crystal, space group, method, remark, bulk elastic modulus [GPa]
trigonal Ti2MnF9, "P-3m1, no. 164", CHGNet 0.3.0 (machine-learned potential), -, 78
tetragonal HfCo4Ge3, "I4/mmm, no. 139", DFT-r2SCAN, doubtful: it relaxed to a cell whose proportions differ from the given one's by over 8%, 178
orthorhombic Ni2PtMn, "Pmmm, no. 47", MACE-MPA-0 (machine-learned potential), -, 181
cubic NbMnIrAl, "F-43m, no. 216", DFT-HSE06, -, 245